Calculations on a slab model of the orthorhombic Pca21 ZrO2 (111) surface (free-standing, 5 cation layers) (polar axis c, with 3 H2O taken up on each face and 1 × (H⁺ taken off on the positive face and H⁺ added on the negative face) per 46 Å² cell) with LDA on r2SCAN+rVV10 geometries (remark: not checked against measurements) yield a γ_surf (mean of both faces, relative to the crystal and free H2O at 0 K) of -0.29 J/m^2, an energy with respect to the bulk monoclinic (P21/c) phase and isolated H2O at 0 K of -43.7 meV per cation, a bulk energy of the parent phase with respect to monoclinic P21/c bulk of 40.1 meV per cation and a ΔE per cell for H2O uptake by the bare film (ΔE < 0 is favorable) of -10.439 eV.
Calculations on a freestanding (111) membrane of 5 cation layers taken from the rhombohedral R3 polymorph of HfO2 (indexed on a 5.1 × 5.1 × 5.1 Å cell, with 1 × (F⁻ added on the positive face and O replaced by F on the negative face) per 44 Å² cell) with one-shot HSE06 on r2SCAN+rVV10 orbitals and geometries (remark: not checked against measurements; it may have no barrier to the lower form; only metastable) yield a γ_surf (mean of both faces, relative to the crystal and free HF and H2O at 0 K) of 0.48 J/m^2 and a relative energy ΔE with the bulk m-phase (P21/c) and isolated HF and H2O at 0 K as reference states of 342.5 meV per cation.
Calculations on an Al1 Cu1(1 0 0) slab [C2/m, no. 12] (outer planes as cut: Cu/AlCu/Cu/Al at depths of 0.0/1.1/2.2/2.3 Å, axes: 12.1 × 4.1 × 6.9 Å) with r2SCAN+rVV10//rev-vdW-DF2 (remark: not checked against measurements) yield a γ_surf (at mid-range chemical potentials) of 2.43 J/m^2.
Calculations on a slab model of the orthorhombic Pca21 Hf0.5Zr0.5O2 (010) surface (free-standing, 6 cation layers) (polar axis c, Hf and Zr in alternate planes, with 2 × (O added as a peroxide) on each face per 27 Å² cell) with one-shot HSE06 on r2SCAN+rVV10 orbitals and geometries (remark: not checked against measurements) yield a γ_surf (mean of both faces, relative to the crystal and free O2 at 0 K) of 2.15 J/m^2, an energy with respect to the bulk monoclinic (P21/c) phase and isolated O2 at 0 K of 660.5 meV per cation, a bulk energy of the parent phase with respect to monoclinic P21/c bulk of 66.1 meV per cation, an oxygen adsorption energy E_ads per adatom in the peroxo configuration, with respect to the clean film and O2 (exothermic if negative) of 0.264 eV and a ΔIP vs. bare film (bulk VBM reference, mean of both surfaces) of 1.68 eV.
Calculations on a freestanding ZnO thin film with (110) surfaces and 9 cation layers derived from the Fm-3m rocksalt structure (bare) with r2SCAN on r2SCAN+rVV10 geometries (remark: not checked against measurements) yield a γ_surf (mean of both faces) of 1.76 J/m^2, an energy above the bulk wurtzite phase (P63mc) of 516.7 meV per cation, an energy of the crystal that it was cut from relative to the bulk wurtzite (P63mc) phase of 203.3 meV per cation and a magnitude of the vacuum-level offset between the two faces of 0.00 eV.
Calculations on a titanium trialuminide(1 1 0) slab [I4/mmm, no. 139] (outer planes as cut: AlTi/Al2/AlTi/Al2 at depths of 0.0/1.4/2.7/4.1 Å, axes: 3.8 × 3.8 × 8.6 Å) with RPBE//rev-vdW-DF2 (remark: not checked against measurements) yield a γ_surf (at mid-range chemical potentials) of 2.12 J/m^2.
Calculations on a free-standing (100) film of 4 cation layers cut from anatase (I41/amd) TiO2 (bare) with r2SCAN on r2SCAN+rVV10 geometries (remark: not checked against measurements) yield a γ_surf (mean of both faces) of 0.73 J/m^2 and a magnitude of the vacuum-level offset between the two faces of 0.00 eV.
Calculations on a free-standing (001) film of 6 cation layers cut from θ (C2/m) Al2O3 (indexed on a 11.8 × 2.9 × 5.6 Å cell, 2×1 cell, with 3 H2O taken up on each face per 34 Å² cell) with one-shot HSE06 on r2SCAN+rVV10 orbitals and geometries (remark: the same calculation in r2SCAN+rVV10 missed its lab check) yield a γ_surf (mean of both faces, relative to the crystal and free H2O at 0 K) of -0.39 J/m^2 and an adsorption energy per H2O relative to the bare film (negative if favorable) of -1.950 eV.
Calculations on the (101) surface of Ni2Si [Pnma] (outer planes as cut: Ni/Ni/Ni/Si at depths of 0.0/0.1/0.4/0.7 Å, axes: 5.0 × 3.7 × 7.0 Å) with RPBE//rev-vdW-DF2 (remark: not checked against measurements) yield a γ_surf (at mid-range chemical potentials) of 2.15 J/m^2.